DFT results

At the RPBE level, C11b WSi2 with Ta substituted on W sites at the (112)[1-10] symmetric tilt grain boundary (one impurity atom per 0.82 nm²) (remark: not checked against measurements) shows an effect of solute on work of separation, per solute atom, Rice-Wang (positive = cohesion-enhancing, negative = embrittling), ground-state solute site on either fracture surface of 0.41 eV.
According to RPBE, Co substituting for Si at the (211) twin boundary in C11b MoSi2 (one solute atom per 0.85 nm²) (remark: not checked against measurements) has a Rice-Wang change in work of separation per solute atom, solute left in its as-cleaved position (negative if embrittling) of 1.87 eV.
According to GGA-PBEsol, Al solute atom at the Σ9 (114) symmetric tilt grain boundary about the [1-10] axis in body-centred cubic W (one impurity atom per 0.85 nm²) (remark: only its sign in r2SCAN was checked against measurements) has a Rice-Wang change in work of separation per solute atom, solute left in its as-cleaved position (negative if embrittling) of -1.20 eV.
According to RPBE, Mg replacing Si at the (113) twin boundary in C54-phase TiSi2 (area per solute 0.72 nm², axis convention a < b < c) (remark: not checked against measurements; the fracture surfaces are metastable) has an effect of solute on work of separation, per solute atom, Rice-Wang (positive = cohesion-enhancing, negative = embrittling), ground-state solute site on either fracture surface of -0.26 eV.
According to GGA-PBEsol, tantalum at the coincidence-lattice interface between the (110) face of Mo and the (0001) face of Ti (A = 1.05 nm² per solute, coincidence lattice of 15:14 surface meshes, azimuthal rotation 0.4°, Ti strained by 1.4% and -0.6%) (remark: the same calculation in r2SCAN missed its lab check; an idealized interface, with no sites tried inside the Ti; the partner has distorted) has a Rice-Wang ΔW_sep per solute, solute retained on the cleaved Ti surface (< 0 embrittling) of 2.41 eV.
According to GGA-PBEsol, tellurium at the coincidence-lattice interface between the (111) face of Cu and the (0001) face of Ru (A = 0.72 nm² per solute, coincidence lattice of 13:12 surface meshes, azimuthal rotation 16.1°, Ru strained by -2.7% and -2.7%) (remark: the same calculation in r2SCAN missed its lab check; an idealized interface, with no sites tried inside the Ru; the conductor would break within itself first) has a Rice-Wang ΔW_sep per solute, solute retained on the cleaved Ru surface (< 0 embrittling) of -2.93 eV.
At the RPBE+D4 level, Al dopant at the coincidence-site-lattice interface between Mo(110) and two stacked graphene sheets (area per solute 1.12 nm², commensurate at 16:22 surface cells, twist angle of 6.2°, in-plane strains of -0.1% and -2.6% in the graphene) (remark: the same calculation in r2SCAN missed its lab check; an idealized interface, with no sites tried inside the graphene; its dispersion energy is unsure; its electronic state is unsure) shows a Rice-Wang ΔW_sep per solute, solute retained on the cleaved Mo surface (< 0 embrittling) of -0.27 eV.
At the RPBE level, substitutional S_Sc at the coincidence boundary between Al3Sc (111) and N-terminated wz-AlN (000-1) (Γ = 1/1.16 atoms/nm², 4:13 interface supercell, twisted by 13.9°, AlN lattice strained 3.2% and 3.2%) (remark: the same calculation in r2SCAN missed its lab check; an idealized interface, with no sites tried inside the AlN; the conductor would break within itself first; the fracture surfaces are metastable) shows a change in Griffith work of interfacial separation per solute atom (Rice-Wang, negative if embrittling), solute on the Al3Sc fracture surface of -1.11 eV.
At the r²SCAN level, interfacial Sn at coincident Cu(001)/TiN(001) (Γ = 1/0.83 atoms/nm², 13:9 interface supercell, twisted by 33.7°, TiN lattice strained 1.5% and 1.5%) (remark: this method missed its lab check; an idealized interface, with no sites tried inside the TiN) shows a Rice-Wang ΔW_sep per solute, solute retained on the cleaved Cu surface (< 0 embrittling) of -0.86 eV and a ΔW_sep per unit area, solute staying with the Cu slab on separation of -0.17 J/m².
According to RPBE, Zr_Al at the (112)[1-10] symmetric tilt grain boundary in θ-CuAl2 (one impurity atom per 0.83 nm²) (remark: not checked against measurements; the fracture surfaces are metastable) has an effect of solute on work of separation, per solute atom, Rice-Wang (positive = cohesion-enhancing, negative = embrittling), ground-state solute site on either fracture surface of 0.18 eV.
At the r²SCAN level, Mn substituting for Co at the coincidence interface of B20 CoSi(001) with Ti-terminated TiN(111) (Γ = 1/1.15 atoms/nm², 6:15 interface supercell, twisted by 0°, TiN lattice strained 1.5% and -2.4%) (remark: this method missed its lab check; an idealized interface, with no sites tried inside the TiN; r2SCAN probably overstates its magnetism; the host has moments that may be an artifact; the interface was relaxed in a higher electronic state; the conductor would break within itself first) shows a change in Griffith work of interfacial separation per solute atom (Rice-Wang, negative if embrittling), solute on the TiN fracture surface of 1.93 eV and a solute-induced change in the work of separation per unit area, with the solute left on the TiN fracture surface of 0.27 J/m².
At the r²SCAN level, Ag at the Ru(0001)/Ti(0001) coincidence interface (A = 1.01 nm² per solute, coincidence lattice of 16:13 surface meshes, azimuthal rotation 13.9°, Ti strained by 2.2% and 2.2%) (remark: this method missed its lab check; an idealized interface, with no sites tried inside the Ti; a lower structure may exist; the conductor would break within itself first) shows a Rice-Wang ΔW_sep per solute, solute retained on the cleaved Ti surface (< 0 embrittling) of -1.25 eV and a ΔW_sep per unit area, solute staying with the Ti slab on separation of -0.20 J/m².
According to RPBE, Ni-segregated Ru(0001)/α-quartz SiO2(0001) coincidence interface, O-terminated (Γ = 1/0.82 atoms/nm², 13:4 interface supercell, twisted by 13.9°, SiO2 lattice strained -0.9% and -0.9%) (remark: the same calculation in r2SCAN missed its lab check; an idealized interface, with no sites tried inside the SiO2; the fracture surfaces are metastable; the bare oxygen-rich face may have a lower form) has a Rice-Wang ΔW_sep per solute, solute retained on the cleaved Ru surface (< 0 embrittling) of -0.58 eV.
According to GGA-PBEsol, germanium segregated at the Ru(0001)∥Ta-terminated WC-type TaN(0001) coincidence interface (Γ = 1/1.01 atoms/nm², 16:13 interface supercell, twisted by 13.9°, TaN lattice strained 2.2% and 2.2%) (remark: the same calculation in r2SCAN missed its lab check; an idealized interface, with no sites tried inside the TaN; the conductor would break within itself first) has a Rice-Wang ΔW_sep per solute, solute retained on the cleaved Ru surface (< 0 embrittling) of -1.03 eV.
According to r²SCAN, substitution of Si by Al at the coincidence interface formed by the Si-terminated (111) surface of CoSi2 and the (0001) surface of β-Si3N4 (Γ = 1/0.49 atoms/nm², 4:1 interface supercell, twisted by 0°, Si3N4 lattice strained -1.2% and -1.2%) (remark: this method missed its lab check; an idealized interface, with no sites tried inside the Si3N4; depends on the coverage, as the cell is narrow; the fracture surfaces are metastable; holds only for this coverage, as the guest rebuilds the face; includes a transfer of charge that parted faces wouldn't have) has a change in Griffith work of interfacial separation per solute atom (Rice-Wang, negative if embrittling), solute on the Si3N4 fracture surface of -0.07 eV and a solute-induced change in the work of separation per unit area, with the solute left on the Si3N4 fracture surface of -0.02 J/m².
According to r2SCAN+rVV10, Al at the coincidence interface of Ir(111) with two sheets of graphene (one solute atom per 0.83 nm², matched at 13:16 surface cells, rotated by 13.9°, graphene strained by -0.5% and -0.5%) (remark: the same calculation in r2SCAN missed its lab check; an idealized interface, with no sites tried inside the graphene) has a Rice-Wang strengthening potency per solute atom for solute remaining on graphene after fracture (negative for an embrittler) of 4.62 eV and a change in the work of separation per unit interface area, solute segregated to the graphene fracture surface of 0.89 J/m².
According to r²SCAN, interstitial B at the Σ9 (221)[1-10] symmetric tilt grain boundary in fluorite CoSi2 (one impurity atom per 1.27 nm²) (remark: not checked against measurements; it's nearly two separate defects in one place; on the faces it's nearly two separate defects) has a Rice-Wang change in work of separation per solute atom, solute left in its as-cleaved position (negative if embrittling) of -0.30 eV and a free-surface segregation energy from its most stable form, which pushes one Co off its site into an interstice, in bulk CoSi2 (negative if bound) (solute left where the cleavage finds it) of -0.32 eV.
According to GGA-PBEsol, substitutional Ta on the Al site at the NiAl(110)/Ru(0001) coincidence interface (A = 0.93 nm² per solute, coincidence lattice of 8:15 surface meshes, azimuthal rotation 30°, Ru strained by -0.2% and -2.2%) (remark: the same calculation in r2SCAN missed its lab check; an idealized interface, with no sites tried inside the Ru; the conductor would break within itself first) has a change in Griffith work of interfacial separation per solute atom (Rice-Wang, negative if embrittling), solute on the NiAl fracture surface of 0.25 eV.
At the RPBE level, the B-for-Si substitution at the coincidence interface of Ta-terminated TaN(0001) (WC structure type) on Pnma NiSi(010) (Γ = 1/1.42 atoms/nm², 5:19 interface supercell, twisted by 7.4°, TaN lattice strained 3.5% and -3%) (remark: the same calculation in r2SCAN missed its lab check; an idealized interface, with no sites tried inside the TaN; the conductor would break within itself first) shows a change in Griffith work of interfacial separation per solute atom (Rice-Wang, negative if embrittling), solute on the NiSi fracture surface of 0.01 eV.
According to r²SCAN, Ni_Al at the Σ3 (112)[1-10] STGB in CsCl-type RhAl (one impurity atom per 0.87 nm²) (remark: not checked against measurements) has an effect of solute on work of separation, per solute atom, Rice-Wang (positive = cohesion-enhancing, negative = embrittling), ground-state solute site on either fracture surface of 0.67 eV, a solute-induced change in work of separation, with the solute at its most stable site on either fracture surface of 0.12 J/m² and a ΔE_seg,surf vs substitutional site in bulk RhAl, most stable site on either fracture surface, negative if bound of 0.42 eV.
According to r²SCAN, interstitial O at the Σ3 (112)[1-10] symmetric tilt grain boundary in rock-salt TiN (one impurity atom per 0.88 nm²) (remark: not checked against measurements) has a Rice-Wang change in work of separation per solute atom, solute left in its as-cleaved position (negative if embrittling) of 1.16 eV, a Δ(2γ_int), solute left at its as-cleaved site of 0.21 J/m² and a segregation energy to the free surface from an interstitial site in bulk TiN, solute left where cleavage leaves it (negative if bound) of -4.45 eV.
According to r²SCAN, Zr at the Rh(111)/α-quartz SiO2(0001) coincidence interface with O-terminated SiO2 (Γ = 1/0.81 atoms/nm², 13:4 interface supercell, twisted by 13.9°, SiO2 lattice strained -1.5% and -1.5%) (remark: this method missed its lab check; an idealized interface, with no sites tried inside the SiO2; the host has moments that may be an artifact; the fracture surfaces are metastable; the bare oxygen-rich face may have a lower form) has a Rice-Wang ΔW_sep per solute, solute retained on the cleaved Rh surface (< 0 embrittling) of 3.03 eV and a ΔW_sep per unit area, solute staying with the Rh slab on separation of 0.60 J/m².
According to r²SCAN, tetragonal MoSi2(110) ∥ TiN(001) coincidence interface with Sb on an Si site (Γ = 1/1.06 atoms/nm², 6:12 interface supercell, twisted by 1.7°, TiN lattice strained 2.7% and -3.8%) (remark: this method missed its lab check; an idealized interface, with no sites tried inside the TiN) has a change in Griffith work of interfacial separation per solute atom (Rice-Wang, negative if embrittling), solute on the MoSi2 fracture surface of -1.56 eV and a solute-induced change in the work of separation per unit area, with the solute left on the MoSi2 fracture surface of -0.24 J/m².
At the GGA-PBEsol level, substitutional Ru on the Si site at the Si-terminated CoSi2(111)/Ti(0001) coincidence interface (A = 0.86 nm² per solute, coincidence lattice of 7:12 surface meshes, azimuthal rotation 10.9°, Ti strained by -2.2% and -2.2%) (remark: the same calculation in r2SCAN missed its lab check; an idealized interface, with no sites tried inside the Ti; the partner has distorted; a lower, rearranged form isn't counted; the interface was relaxed in a higher electronic state; the conductor would break within itself first) shows a Rice-Wang ΔW_sep per solute, solute retained on the cleaved Ti surface (< 0 embrittling) of 0.37 eV.
At the r²SCAN level, Hf-doped Σ11 (113)[1-10] symmetric tilt grain boundary in fcc Ir (one impurity atom per 0.86 nm²) (remark: only its sign was checked against measurements) shows an effect of solute on work of separation, per solute atom, Rice-Wang (positive = cohesion-enhancing, negative = embrittling), ground-state solute site on either fracture surface of -0.02 eV and a solute-induced change in work of separation, with the solute at its most stable site on either fracture surface of 0.00 J/m².
At the GGA-PBEsol level, Mg segregant at the N-terminated Rh(111)/TiN(111) coincidence interface (Γ = 1/1.00 atoms/nm², 16:13 interface supercell, twisted by 13.9°, TiN lattice strained -0.4% and -0.4%) (remark: the same calculation in r2SCAN missed its lab check; an idealized interface, with no sites tried inside the TiN) shows a change in Griffith work of interfacial separation per solute atom (Rice-Wang, negative if embrittling), solute on the TiN fracture surface of -0.96 eV.
At the RPBE level, platinum at the coincidence-lattice interface of copper (111) with the tantalum-terminated (0001) face of WC-type TaN (Γ = 1/0.66 atoms/nm², 4:3 interface supercell, twisted by 30°, TaN lattice strained -0.6% and -0.6%) (remark: the same calculation in r2SCAN missed its lab check; an idealized interface, with no sites tried inside the TaN; the conductor would break within itself first) shows a change in Griffith work of interfacial separation per solute atom (Rice-Wang, negative if embrittling), solute on the TaN fracture surface of -0.79 eV.
At the RPBE level, Cr at the Σ11 (113)[1-10] symmetric tilt grain boundary in bcc Mo (one solute atom per 0.99 nm²) (remark: only its sign in r2SCAN was checked against measurements) shows a Rice-Wang change in work of separation per solute atom, solute left in its as-cleaved position (negative if embrittling) of 0.54 eV.
At the RPBE level, Te at the Σ3 (111)[1-10] symmetric tilt grain boundary in fcc Cu (one solute atom per 0.66 nm²) (remark: only its sign in r2SCAN was checked against measurements) shows an effect of solute on work of separation, per solute atom, Rice-Wang (positive = cohesion-enhancing, negative = embrittling), ground-state solute site on either fracture surface of -2.28 eV.
At the r²SCAN level, Ni substituting for Al at the Σ3 (112)[1-10] symmetric tilt grain boundary in CsCl-type IrAl (one solute atom per 0.88 nm²) (remark: not checked against measurements) shows an effect of solute on work of separation, per solute atom, Rice-Wang (positive = cohesion-enhancing, negative = embrittling), ground-state solute site on either fracture surface of 1.00 eV, a solute-induced change in work of separation, with the solute at its most stable site on either fracture surface of 0.18 J/m² and a ΔE_seg,surf vs substitutional site in bulk IrAl, most stable site on either fracture surface, negative if bound of 0.64 eV.